Computed values

Zn3(AsO4)2 in P21/c
functional: hybrid DFT (HSE06)
calculated minimum direct band gap: 4.54 eV

tetragonal SrZnF4 in I4_1/a, no. 88
functional: hybrid DFT (HSE06)
calculated minimum direct band gap: 7.50 eV
calculated band gap with SOC: 7.50 eV
mass per unit volume: 4.31 g cm⁻³
signed distance to the hull of all other phases (positive above): 4 meV per atom